Calculated properties

crystal & symmetry & system & functional & remark & result \\
\hline
argutite (germanium(IV) oxide) & - & $\mathrm{Rh_{Ge}}$, charge -1, atom: O with 2 Ge at 1.84 to 1.85 Å and 1 Rh at 1.99 Å, 2.0 Å from the defect & PBEsol ΔSCF on r²SCAN geometries & such values missed their lab check & O 1s binding energy shift with respect to the pristine bulk -0.69 eV \\
interstitial Si near the interface of Si4O5N2 on Si(001) & - & 0.3 Å into the amorphous Si4O5N2 from interface 1, bonded to 1 N + 3 Si at charge +2, bonded to 1 O + 2 Si at charge -2, Fermi level at the VBM of Si, against Si & HSE06 hybrid DFT & one site in one model; includes a wider rearrangement of the stack; the defect moves or rebonds away from this site; not converged with the cell's size; not checked against measurements & ΔE$_{f}$, charge state +2 1.51 eV; ΔE$_{f}$, charge state +1 1.79 eV \\
cubic gallium mononitride (GaN) & F-43m, no. 216 & mode I cleavage on (110), cut between atomic planes 1.59 Å apart, with Ga and N outermost on both sides & r2SCAN meta-GGA & on a k-mesh that may miss the band edges & calculated band-gap energy at an unrelaxed cleavage opening of 0.15 Å 2.05 eV; calculated band-gap energy at an unrelaxed cleavage opening of 0.3 Å 1.97 eV; calculated band-gap energy at an unrelaxed cleavage opening of 0.45 Å 1.88 eV; calculated band-gap energy at an unrelaxed cleavage opening of 0.52 Å 1.83 eV; calculated band-gap energy at an unrelaxed cleavage opening of 0.6 Å 1.78 eV; calculated band-gap energy at an unrelaxed cleavage opening of 0.8 Å 1.67 eV \\
bixbyite diindium trioxide & Ia-3, no. 206 & $\mathrm{Hg_{In}}$, on the In site with 6 O neighbours at a mean 2.19 Å, net spin 1 μB at charge 0 and 0 μB at charge -1 & r2SCAN meta-GGA & such barriers missed their lab check, and real ones can be far lower & classical electron-capture energy barrier from the crossing of the configuration-coordinate curves, initial charge 0 0.01 eV; Marcus barrier for conduction-band electron capture by the 0 charge state 0.01 eV \\
a-InGaO (In:Ga = 3:1) & - & O atom (bonded to 3 In at 2.02 to 2.09 Å), defect-free, quenched sample 7 & r²SCAN with semicore states & such values missed their lab check; a learned potential made the glass & ¹⁷O quadrupolar coupling constant C_Q 5.49 MHz \\
B1 magnesium monoxide & - & vanadium-on-Mg substitution, charge +2, spin 1/2, about D4h symmetry, nucleus: O with 1 V at 1.90 Å and 5 Mg at 2.16 to 2.37 Å, 1.9 Å from the atom with the most spin, mean of 2 alike & r²SCAN on HSE06 geometries & in a test radical the isotropic part was over 25% off the all-electron value & isotropic hyperfine interaction with the oxygen-17 nucleus 3.81 MHz; ¹⁷O dipolar hyperfine coupling T (A∥ = a$_{iso}$ + 2T) -0.23 MHz \\
the first transition state in the aqueous cleavage of the Si-O bond of Si(OH)3-OSiH3 (a cluster model of SiO2) by H3PO4 & - & 4 further explicit waters, etchant at 1 mol/L, associative path; at this point: Si-O forms and H transfer & B3LYP-D4/C-PCM & - & internuclear distance of the scissile Si–O bond to the leaving group 1.668 angstrom; magnitude of the imaginary wavenumber 120 1/cm; length of the forming Si–O bond 2.285 angstrom; bond angle between the attacking and departing groups 179 deg \\
GaF$_{3}$(01-12) (5-fold-coordinated site) & - & ligand transfer F* + BCl3 → Cl* + BFCl2, which hands Cl to a top Ga atom (originally bonded to 5 F; already with 1 Cl in place of as many F), 2.01 nm² cell & rev-vdW-DF2//r²SCAN+rVV10 & not checked against measurements; other bonds change too & energy change from the separated reactants to the products as adsorbed, desorption not included -0.89 eV \\
amorphous In-Ga-Zn-O (In:Ga:Zn = 10:1:1) & - & O atom (bonded to 4 In at 2.14 to 2.43 Å), defect-free, quenched sample 6 & r²SCAN with semicore states & such values missed their lab check; a learned potential made the glass; the sign means little, as η is near 1 & ¹⁷O quadrupolar coupling constant C_Q -3.06 MHz \\
(110) face of GaSb with no preadsorbed species & - & etch step *SbH + HF(g) → F (on 1 Ga) + *SbH-H (HF splitting its H-F bond; once the site has reacted with 1 HF), 1.58 nm² cell & r²SCAN+rVV10 & - & ZPE correction to the activation energy from the adsorbed state -0.17 eV; zero-point vibrational energy (ZPVE) contribution to the transition state energy relative to isolated reactants -0.10 eV; change in zero-point energy upon adsorption, before reaction 0.08 eV; zero-point term in the energy of reaction, referenced to the separated reactants -0.04 eV \\
N dangling bond (backed by two Si) with added OH near the interface of nitrided SiO2 on Si(001) & - & 2.0 Å into the amorphous SiO2 from interface 2 & HSE06 hybrid DFT & one site in one model; the site was built around H, so may be tight; a lower structure may be missing; not checked against measurements & ΔE$_{rxn}$ for passivation against O$_{2}$ and H$_{2}$ molecules at a mid-gap E$_{F}$ of Si (negative exothermic) -1.33 eV; H$_{2}$O passivation energy E$_{pass}$ with 1/2 H$_{2}$ evolved (E$_{F}$ = E$_{v}$ + E$_{g}$/2 of Si, exothermic if negative) 1.28 eV \\
Ta$_{3}$N$_{5}$ in non-crystalline form & - & one triplet O2 molecule, at one cell's lowest site, centred 2.27 Å from the nearest atom of the undisturbed glass, closest contact O to Ta 2.28 Å, at rest & r²SCAN+rVV10 & a learned potential made the glass; the search can miss sites where the gas takes an electron or reacts; for the intact gas, which may also react with the glass; the gas is partly an ion, which semilocal DFT favours; some of the gas's spin passes to the glass & net molecular charge (Bader) -0.50 e; retained fraction of the free molecule's spin moment, m/m$_{free}$ 0.67; guest molecule bond length 1.280 angstrom; maximum atomic displacement of the glass 0.26 angstrom; distortion energy of the glass matrix 0.56 eV \\
boron-doped diamond (Fd-3m, 0.781% of C sites substituted, 1.4×10²¹ cm⁻³) & - & periodic array of neutral dopants, at the undoped r2SCAN lattice, no spin-orbit coupling & LAK on r²SCAN geometries & not checked against measurements & number of mobile holes per impurity atom 1 \\
a-InZnO (In:Zn = 1:1) & - & O atom (bonded to 3 In and 1 Zn; 2.63 Å from the defect) at an O vacancy holding two H (charge 0; as two H on metals; the missing O was bonded to 2 In and 2 Zn; nearest metals Zn at 2.0 Å, In at 2.1 Å, Zn at 2.5 Å, In at 2.7 Å and In at 3.4 Å) & LAK on r²SCAN geometries & such values missed their lab check; a learned potential made the glass; the structure isn't a minimum in HSE06 & ¹⁷O quadrupolar coupling constant C_Q -1.42 MHz \\
amorphous In-Ga-Zn oxide (In:Ga:Zn = 2:1:3) & - & O atom (bonded to 1 In and 3 Zn; to 1 In and 2 Zn without the defect; 3.65 Å from the defect) at interstitial H (charge -1; as a hydroxyl; nearest metals Zn at 2.5 Å, In at 2.5 Å, Zn at 2.5 Å, Zn at 2.6 Å and In at 2.7 Å) & r2SCAN meta-GGA & not checked against measurements; a learned potential made the glass; it may ionize in a larger cell; metals trap two of the electrons, and in HSE06 such forms are almost never as stable as charge +1; without the cell's charged background, about 0.2 eV higher per unit of positive charge; with the core hole its sign may differ & initial-state chemical shift of the O 1s binding energy from its mean in the defect-free film 0.04 eV; initial-state chemical shift of the O 1s XPS binding energy from the same atom's defect-free value 0.13 eV \\
amorphous Al2O3 between TiN(001) electrodes with 5.2 more O per nm² & - & O atom (bonded to 1 Si at 1.71 Å and 2 Al at 2.00 Å; bonded to the added Si; 3.8 Å into the amorphous Al2O3 from the electrode's outer plane) at Si on Al's site (2.2 Å into the amorphous Al2O3 from the electrode's outer plane) in a stack & LAK ΔSCF on r²SCAN geometries & atoms' shifts narrowly missed their lab check; one small model of the interface; the stack has a lower, rebuilt form; the shift's zero is unsure by a few tenths of an eV & O 1s BE shift (reference: mean peak position in defect-free amorphous Al$_{2}$O$_{3}$, 3–5.5 Å from the metal) -0.04 eV \\
substitutional titanium on an tungsten site in a-W$_{50}$Si$_{20}$N$_{30}$ & - & mean over sites & RPBE on r²SCAN geometries & not checked against measurements; a learned potential made the glass & E$_{sub}$ (vs. bulk Ti and bulk W) -1.85 eV \\
diamond-cubic germanium & - & $\mathrm{Sb_{Ge}}$-$\mathrm{S_{Ge}}$ associate, at the measured lattice, charge +1, atom: S with 3 Ge at 2.39 Å, part of the defect & r²SCAN ΔSCF & such values missed their lab check, which had only other elements; one k-point can split like atoms by about 0.3 eV & S 2p core-level shift with respect to S_Ge in the 0 charge state 0.13 eV; S 2p initial-state CLS vs. S_Ge (q = 0) 0.10 eV; final-state contribution to the S 2p core-level shift relative to S on the Ge site in charge state 0 0.03 eV \\
TiCpCl3 adsorbed on Al-terminated Al3Ti(110) precovered with 17.1 H per nm² & - & 1.4 nm² cell & rev-vdW-DF2 & this method missed its lab check on clean surfaces; the layer rearranges into a higher form than its reference, and a lower one may exist; the search may have missed a lower arrangement of the layer & adsorption energy E$_{ads}$ (negative = bound) -1.11 eV; adsorption energy relative to that on the clean surface (positive = destabilized) -0.19 eV \\
reaction 9 Ni2Al3(s) + Ni(PF3)4(g) → 4 AlF3(s) + 19 NiAl(s) + 4 AlP(s) & - & - & rev-vdW-DF2 & this method missed its lab check, putting depositions too far uphill & electronic energy change of the reaction, ΔE -21.88 eV; reaction Gibbs energy at 200 °C with all gaseous species at partial pressures of 1 bar -20.61 eV; reaction Gibbs energy at 300 °C with all gaseous species at partial pressures of 1 bar -20.35 eV; reaction Gibbs energy at 400 °C with all gaseous species at partial pressures of 1 bar -20.09 eV \\
reaction Si2Cl6* → 2 SiCl3* on Si-terminated C54-TiSi2(111) precovered with 8.8 Si per nm² & - & 1.36 nm² cell & RPBE//rev-vdW-DF2 & DFT didn't follow the whole path & reverse activation energy relative to the separately adsorbed products 2.55 eV; transition-state energy relative to the gas-phase reactant 2.05 eV \\
first transition state in the aqueous oxidation of the Ge-Si bond of Ge(OH)3-SiH3 (a cluster model of SiGe) by H2O2 with NH3 & - & 3 further explicit waters, etchant at 1 mol/L, its parts already together, multistep oxidation; at this point: Si-O forms & B3LYP-D4/C-PCM & - & internuclear distance of the scissile Ge–Si bond to the leaving group 2.389 angstrom; magnitude of the imaginary wavenumber 46 1/cm \\
amorphous In-Zn oxide (In:Zn = 1:5) & - & Zn atom (bonded to 5 O; 3.95 Å from the defect) at an O vacancy holding one H (charge -1; as H on metal; the missing O was bonded to 1 In and 3 Zn; nearest metals Zn at 1.9 Å, Zn at 2.0 Å, Zn at 2.1 Å, In at 2.6 Å and Zn at 3.1 Å) & r2SCAN meta-GGA & such values missed their lab check; a learned potential made the glass; metals trap two of the electrons, and in HSE06 such forms are almost never as stable as charge +1 & ⁶⁷Zn quadrupolar coupling constant C_Q 18.9 MHz; asymmetry parameter η of the electric field gradient tensor 0.70 \\
a-InGaO (In:Ga = 2:1) & - & In atom (bonded to 6 O at 2.13 to 2.25 Å) (the lower in coupling of 2 such), defect-free, quenched sample 4 & LAK on r²SCAN geometries & such values missed their lab check, which had only other elements; a learned potential made the glass & ¹¹⁵In quadrupole coupling C_Q (eQV_zz/h) -69 MHz \\
polar Pca2₁ phase of HfO$_{2}$ with 6.25 cat.% Ca and 12.5 cat.% Ta & - & stress-free, one quasi-random Hf26Ta4Ca2O64 cell & r²SCAN+rVV10 & not checked against measurements; the atoms moved further after the cell was relaxed, which leaves some stress & mean optical dielectric constant 4.79 \\
isolated Co adatom on Os(0001) at an A step (square microfacet) & - & - & r²SCAN+rVV10 & this method missed its lab check on barriers & upper-terrace surface diffusion activation energy, hop mechanism 0.240 eV; step-edge diffusion barrier (hopping along the step's foot) 0.883 eV; activation energy for hopping down over the step edge, starting at the upper edge 0.370 eV; Schwoebel barrier for hopping over the step edge (descent saddle less terrace saddle) 0.132 eV \\
a-InZnO (In:Zn = 5:1) & - & O atom (bonded to 4 In; 2.61 Å from the defect) at interstitial H (charge -1; as H on metal; nearest metals In at 1.8 Å, In at 2.2 Å, In at 2.8 Å, In at 3.0 Å and In at 3.3 Å) & HSE06 on r²SCAN geometries & such values missed their lab check; a learned potential made the glass; the structure isn't a minimum in HSE06; usually not the lowest form at this charge & ¹⁷O quadrupolar coupling constant C_Q 3.31 MHz \\
cubic IrAl & Pm-3m, no. 221 & Na diffusion via vacancies, on Ir's site, paired with a vacancy of Ir & optB86b-vdW on r²SCAN geometries & not checked against measurements; an upper bound; activation energies built on it missed their lab check & migration barrier in all three dimensions 4.62 eV; peak energy of the highest impurity–vacancy exchange step, measured from the most strongly bound impurity–vacancy pair 1.81 eV \\
precursor complex in the gas-phase ligand metathesis of MoH(O)$_{2}$Br with AlH$_{3}$ giving MoH$_{2}$(O)$_{2}$ and AlH$_{2}$Br & - & singlet & r²SCAN-D4//ωB97X-D3(BJ) & not checked against measurements & enthalpy change from the free reactants at 298 K -107.0 kJ/mol \\
(0001)-oriented wurtzite-phase ZnO, surface-hydroxylated to 5.6 bridging OH groups/nm² & - & surface Zn atom (bonded to 3 O, and to Cl of the adsorbate; 1.3 Å below the adsorbate-free surface's top heavy atom; one of 2 alike) beside reacted AlCl3 (split into AlCl2 (on O and Zn) and Cl (on Zn)), coverage 0.92 per nm² & r²SCAN ΔSCF on r²SCAN+rVV10 geometries & its lab check passed, but had no case like this; the slab has an unscreened polarization field; other products may be lower & Zn 2p3/2 XPS shift due to final-state effects, measured from the substrate's own peak 0.09 eV \\
bare SnO$_{2}$(110) in the rutile structure & - & ordered monolayer of the amine C8H19N (R-NH2 → RNH2*, R = octyl), 2.33 molecules per nm², 1 per cell & rev-vdW-DF2 & this kind of calculation missed its lab check; sensitive to the slab's thickness; such changes were mostly too negative & work function change upon coating (vacuum level shift, no band bending) -2.20 eV \\
amorphous In-Zn oxide (In:Zn = 1:3) & - & Zn atom (bonded to 4 O; 3.04 Å from the defect) at an O vacancy holding one H (charge -1; as H on metal; the missing O was bonded to 2 In and 2 Zn; nearest metals Zn at 2.1 Å, In at 2.2 Å, In at 2.3 Å, Zn at 2.8 Å and Zn at 3.0 Å) & HSE06 on r²SCAN geometries & such values missed their lab check; a learned potential made the glass; it may ionize in a larger cell; metals trap two of the electrons, and in HSE06 such forms are almost never as stable as charge +1 & ⁶⁷Zn quadrupolar coupling constant C_Q 22.5 MHz \\